First-principles data

crystal; symmetry; method; result
CsHgBO3; P-6; r2SCAN+rVV10; net magnetization 0.00 μB/atom
monoclinic CoCuF6Mn; P2_1; r2SCAN+U; formation energy per atom -2.33 eV atom⁻¹
orthorhombic Na3NiO4; Pmn2_1; r2SCAN; "mass density 3.21 g cm⁻³; E_hull (compound itself excluded from the hull) 150 meV per atom; cohesive energy 3.59 eV atom⁻¹"
trigonal CNaY2; P-3m1; r2SCAN; bulk modulus B 32 GPa